r2SCAN run on NdPO4 in P21/c, at 600 K finished: phononic part of the thermal conductivity for heat flow along the crystallographic a axis = 2.4 W/mK, lattice thermal conductivity κ_l in the b direction = 2.0 W/mK, κ_L,c = 2.2 W/mK